RaTe3 (P-421m), temperature: 600, bands: hse06, carriers: holes, doping: 19
functional: AMSET without the carriers' screening of phonons (r2SCAN's bands fitted to HSE06's, with spin-orbit coupling)
S (AMSET, p = 10¹⁹ cm⁻³, T = 600 K): 544 μV K⁻¹
(S²σ)_max for hole doping (AMSET, T = 600 K): 10.2 μW/(cm K²)
maximum p-type power factor along the best axis at 600 K from AMSET: 12.9 μW/(cm K²)
thermoelectric power factor (PF) anisotropy ratio, best/worst axis, with hole doping optimized for the best axis (AMSET, T = 600 K): 2.7
p-type zT_max at 600 K for an assumed κ_lat: 0.46

La2YC2 (P-3m1, #164)
functional: DFT-r2SCAN
volume: 23.9 A^3/atom